## bilayer of BiTeCl (Te-Bi-Cl from the bottom) in AbC BcA stacking, stacking notation starts at the bottom, capitals mark anions
rev-vdW-DF2 results
remark: not checked against measurements; sensitive to the choice of valence shells
energy relative to AbC AbC stacking: 7.31 meV per unit cell
interlayer spacing between the facing atomic planes: 3.034 Å